trigonal Cu1 Li5 S3 (P3m1, no. 156)
functional: an optimally tuned hybrid (PBE-based)
tuned short-range Hartree–Fock exchange fraction: 28.0 %
quadratic spread of the Wannier function used to tune the functional: 0.60 Å²